Simulation summary

At the r2SCAN+rVV10 level, a Cl atom (in Cl2HSi; bonded to Si, and to Al of the surface) of reacted SiHCl3 (split into Cl2HSi (on Al) and Cl (on Al)) on bare Al(111) (coverage 0.91 per nm²) (remark: other products may be lower) shows a Cl–Si bond length of 2.19 Å, an adsorbate–surface Cl–Al bond length of 2.60 Å and a Δz above the uppermost heavy atom of the adsorbate-free surface of 2.7 Å.
At the r2SCAN+rVV10 level, a Cl atom (in Cl4Si2; bonded to Si; one of 4 alike) of the adsorbed product of the step O-H* + O-Si(SiCl3)Cl2* → (O)2Si(SiCl3)Cl* + HCl (earlier: Si2Cl6 binds at O-H and loses Cl as HCl; SiCl3 = trichlorosilyl) on Si(100)-(2×1), with one OH and one H on each dimer, and every OH on the same side of the row (coverage 0.85 per nm²) (remark: the surface is metastable, as it has a lower form; the product may have lower forms) shows a Cl–Si bond length of 2.04 Å and a Δz above the uppermost heavy atom of the adsorbate-free surface of 4.0 Å.
According to r2SCAN+rVV10, a Cl atom (in Cl3Si; bonded to Si, and to Ga of the surface) of reacted SiCl4 (split into Cl3Si (on Ga and N) and Cl (on Ga)) on clean GaN(10-10) slab (surface coverage 1.01 nm⁻²) (remark: other products may be lower) has a Cl–Si bond length of 2.15 Å, an adsorbate–surface Cl–Ga bond length of 2.41 Å and a Δz above the uppermost heavy atom of the adsorbate-free surface of 2.1 Å.